Calculated properties

[PET-MAD-S 1.6 (machine-learned potential)] trigonal ScInNa₂S₄ (space group P3̄m1, trigonal): lowest optical phonon at the zone centre (negative if imaginary) = 42.51 cm⁻¹
[GGA-PBEsol] tetragonal VCu₂AuSe₄ (space group P4̄2m, tetragonal) (remark: doubtful): static permittivity = 10.0
[GGA-PBEsol] rhombohedral ordered Mg₀.₄Cd₀.₄Hg₀.₂Te (space group R3m, rhombohedral), biaxially strained by -3.6% in the (0001) plane: calculated band gap = 0.53 eV
[r²SCAN] monoclinic NbPbP₂O₈ (space group C2/m, monoclinic): density = 4.893 g/cm³, mean distance to the nearest neighbour = 1.659 Å, lattice constant a = 8.288 Å, lattice constant b = 5.272 Å, lattice constant c = 7.628 Å, β of the conventional cell = 93.70 °
[PBEsol+SOC] trigonal CoBaAsO₆ (space group P312, trigonal), with the lattice vectors of BaRhAsO₆: calculated band gap = 0.00 eV
[r²SCAN] monoclinic ordered SiTe₀.₅S₁.₅ (space group C2, monoclinic): energy of formation = -0.56 eV per atom
[HSE] monoclinic AuAgSr₂O₄ (space group C2/m, monoclinic), biaxially strained by -0.5% in the (100) plane: lowest optical phonon at the zone centre (negative if imaginary) = 61.33 cm⁻¹
[GFN1-xTB (tight binding)] monoclinic ordered Si₀.₅Ge₀.₁₂₅Sn₀.₃₇₅ (space group P2, monoclinic), +2.4% [001] uniaxial strain: volume = 24.9 Å³ per atom